{"compound": "niobium ad-atom on a single freestanding sheet of 2H-phase WSe₂", "method": "rev-vdW-DF2", "remark": "the same atoms are lower as another defect; such values missed their lab check", "transition level above valence band (0/-1) [eV]": 1.14, "transition level below conduction band (0/-1) [eV]": 0.46, "transition level relative to the vacuum level (0/-1) [eV]": -4.18}
{"compound": "rhombohedral barium metatitanate", "space_group": "R3m", "system": "Y_Ti", "method": "r2SCAN with HSE06 band edges", "remark": "less sure for a partly filled d or f shell; the host's gap is unsure; the carriers probably lie mostly on the host's atoms; this method missed its lab check", "transition level above valence band (+1/-1) [eV]": 0.51, "transition level below conduction band (+1/-1) [eV]": 3.45}
{"compound": "MgAl2O4 spinel", "space_group": "Fd-3m", "system": "P on O's site", "method": "hybrid DFT (HSE06)", "remark": "the host's gap may be too narrow; not checked against measurements", "transition level above valence band (+3/+1) [eV]": 2.73, "transition level below conduction band (+3/+1) [eV]": 4.45, "transition level above valence band (+1/0) [eV]": 3.24, "transition level below conduction band (+1/0) [eV]": 3.94, "transition level above valence band (0/-1) [eV]": 3.95, "transition level below conduction band (0/-1) [eV]": 3.23}
{"compound": "single-atom F adsorbate on the Se face of unsupported Janus 2H WSSe monolayer", "method": "hybrid DFT (HSE06)", "remark": "such values missed their lab check", "transition level above valence band (0/-1) [eV]": 0.70, "transition level below conduction band (0/-1) [eV]": 1.54, "transition level relative to the vacuum level (0/-1) [eV]": -5.11}
{"compound": "ferroelectric orthorhombic hafnium(IV) oxide", "system": "(Y_Hf + La_Hf) complex, minimum-energy configuration at every charge state", "method": "hybrid DFT (HSE06)", "remark": "the pair may not be bound; its two charges lie on unlike sites or axes; not checked against measurements", "transition level above valence band (0/-2) [eV]": 1.11, "pressure coefficient of the transition level's height above the valence band (0/-2) [meV/GPa]": 6, "pressure coefficient of the transition level's depth below the conduction band (0/-2) [meV/GPa]": 3}
{"compound": "ordered Mg₀.₂₅Zn₀.₇₅Se", "space_group": "P4̄3m", "system": "Ru_Mg, ordered phase of the alloy", "method": "hybrid DFT (HSE06)", "remark": "less sure for a partly filled d or f shell; the host's gap may be too narrow", "transition level above valence band (+2/+1) [eV]": 0.57, "transition level below conduction band (+2/+1) [eV]": 2.07, "transition level above valence band (+1/0) [eV]": 0.98, "transition level below conduction band (+1/0) [eV]": 1.66, "transition level above valence band (0/-1) [eV]": 1.98, "transition level below conduction band (0/-1) [eV]": 0.66}
{"compound": "In adatom defect in free-standing monolayer GaS", "method": "rev-vdW-DF2", "remark": "such values missed their lab check", "transition level above valence band (+1/0) [eV]": 1.92, "transition level below conduction band (+1/0) [eV]": 0.51, "transition level relative to the vacuum level (+1/0) [eV]": -4.53, "transition level above valence band (0/-1) [eV]": 2.22, "transition level below conduction band (0/-1) [eV]": 0.20, "transition level relative to the vacuum level (0/-1) [eV]": -4.22}
{"compound": "Co atom dissolved interstitially in amorphous GeSe", "system": "mean of per-cell minimum-energy sites", "method": "DFT (r2SCAN)", "remark": "not checked against measurements; a learned potential made the glass", "transition level above valence band (+3/+2) [eV]": 0.13}
{"compound": "MgO", "space_group": "Fm-3m", "system": "Sn on Mg's site, net spin 0 μB at charge +2 and 1 μB at charge +1", "method": "hybrid DFT (HSE06)", "remark": "one charge is never the lowest (negative U)", "transition level above valence band (+2/+1) [eV]": 4.64, "transition level below conduction band (+2/+1) [eV]": 1.90}
{"compound": "B4 zinc monoxide", "system": "P_O, total magnetic moment 1 μB for q = +6 and 0 μB for q = +5", "method": "DFT (r2SCAN)", "remark": "it has rearranged away from the named sites; the same atoms are lower as another defect; an unsure charge correction; one charge would lose its carrier to a band; this method missed its lab check", "transition level above valence band (+6/+5) [eV]": -0.88, "transition level below conduction band (+6/+5) [eV]": 2.14}
{"compound": "rhombohedral lanthanum aluminium oxide", "system": "Feᵢ", "method": "G0W0@r2SCAN + r2SCAN relaxation energies", "remark": "a lower state may be missing; less sure for a partly filled d or f shell; r2SCAN misplaces the host's 4f levels; the host's gap may be too narrow; not converged with the cell's size; not checked against measurements", "transition level above valence band (+1/0) [eV]": 3.90}
{"compound": "4H-carborundum", "space_group": "P6₃mc", "system": "(Nᵢ + N_C) complex, at the k site of the C sublattice, magnetization 1 μB (charge state +1) and 0 μB (charge state 0), metastable geometry in charge state 0", "method": "DFT (r2SCAN)", "remark": "it has rearranged away from the named sites; this method missed its lab check", "transition level above valence band (+1/0) [eV]": 1.18, "transition level below conduction band (+1/0) [eV]": 1.43}
{"compound": "zircon-type hafnium(IV) silicate", "system": "(Ti_Hf + B_Si) complex, minimum-energy configuration at every charge state", "method": "hybrid DFT (HSE06)", "remark": "the pair may not be bound; not checked against measurements", "transition level above valence band (-2/-3) [eV]": 6.47, "pressure coefficient of the transition level's height above the valence band (-2/-3) [meV/GPa]": 48, "pressure coefficient of the transition level's depth below the conduction band (-2/-3) [meV/GPa]": -23}
{"compound": "α-Al2O3", "space_group": "R-3c", "system": "Te on O's site, net spin 0 μB at charge 0 and 1 μB at charge -1", "method": "DFT (r2SCAN)", "remark": "one charge is never the lowest (negative U); one charge would lose its carrier to a band; this method missed its lab check", "transition level above valence band (0/-1) [eV]": 7.15, "transition level below conduction band (0/-1) [eV]": 0.00}
{"compound": "zinc-blende ZnS", "system": "Cr_Zn", "method": "r2SCAN with HSE06 band edges", "remark": "less sure for a partly filled d or f shell; a charge may not be stable; the host's gap may be too narrow; this method missed its lab check", "transition level above valence band (+2/+1) [eV]": 0.26, "transition level below conduction band (+2/+1) [eV]": 3.11}
{"compound": "CuAu-I ordered In₀.₅Ga₀.₅As", "space_group": "P4̄m2", "system": "Ti_Ga, total magnetic moment 0 μB for q = +1 and 1 μB for q = 0", "method": "HISS", "remark": "one charge would lose its carrier to a band; this method missed its lab check", "transition level above valence band (+1/0) [eV]": -0.07, "transition level below conduction band (+1/0) [eV]": 1.01}
{"compound": "cubic boron monoarsenide", "space_group": "F4̄3m", "system": "Agᵢ", "method": "HSE06 + a hydrogenic model with r2SCAN's band mass", "remark": "a lower state may be missing; less sure for a partly filled d or f shell; this method missed its lab check", "transition level above valence band (+1/0) [eV]": 1.78, "transition level below conduction band (+1/0) [eV]": 0.05}
{"compound": "ordered GeSe₀.₇₅S₀.₂₅", "space_group": "P1̄", "system": "Sn_Se, alloy with ordered site occupancy, 2i crystallographic site with 3 adjacent germanium atoms, 2.57 Å away on average", "method": "r2SCAN+rVV10 with HSE06 band edges", "remark": "a charge may not be stable", "transition level above valence band (+4/+2) [eV]": 0.21, "transition level below conduction band (+4/+2) [eV]": 1.24, "transition level above valence band (+2/0) [eV]": 0.27, "transition level below conduction band (+2/0) [eV]": 1.18}
{"compound": "GaAl7N8", "space_group": "Cm", "system": "Se on N's site, an ordered alloy, on the 4b site with 3 Al + 1 Ga neighbours at a mean 1.90 Å", "method": "hybrid DFT (HSE06)", "remark": "a lower state may be missing; a charge may not be stable; the host's gap may be too narrow; this method missed its lab check", "transition level above valence band (0/-1) [eV]": 5.19, "transition level below conduction band (0/-1) [eV]": 0.04}
{"compound": "gamma-InSe", "space_group": "R3m", "system": "interstitial Ni", "method": "G0W0@r2SCAN + r2SCAN+rVV10 relaxation energies", "remark": "a lower state may be missing; less sure for a partly filled d or f shell; not converged with the cell's size; not checked against measurements", "transition level above valence band (+1/0) [eV]": 0.55}
{"compound": "bixbyite scandium sesquioxide", "system": "(V_O + Al_Sc) complex, minimum-energy configuration at every charge state", "method": "hybrid DFT (HSE06)", "remark": "not checked against measurements", "transition level above valence band (+1/0) [eV]": 4.40, "pressure coefficient of the transition level's height above the valence band (+1/0) [meV/GPa]": -3, "pressure coefficient of the transition level's depth below the conduction band (+1/0) [meV/GPa]": 11}
{"compound": "cubic gallium monophosphide", "system": "(V_Ga + Mg_Ga) complex, minimum-energy configuration at every charge state", "method": "DFT (r2SCAN)", "remark": "the pair may not be bound; not checked against measurements", "transition level above valence band (-2/-3) [eV]": 1.00, "pressure coefficient of the transition level's height above the valence band (-2/-3) [meV/GPa]": 44, "pressure coefficient of the transition level's depth below the conduction band (-2/-3) [meV/GPa]": -63}
{"compound": "wurtzite aluminium nitride", "space_group": "P6₃mc", "system": "(V_N + B_Al) complex, total magnetic moment 1 μB for q = +2 and 0 μB for q = +1", "method": "hybrid DFT (HSE06)", "transition level above valence band (+2/+1) [eV]": 1.43, "transition level below conduction band (+2/+1) [eV]": 4.17}
{"compound": "rutile tin(IV) oxide", "system": "Ni_Sn, overall spin moment 0 μB when the defect charge is 0, 1 μB when it is -1, metastable arrangement when it is -1", "method": "HISS", "remark": "this method missed its lab check", "transition level above valence band (0/-1) [eV]": 1.52, "transition level below conduction band (0/-1) [eV]": 2.53}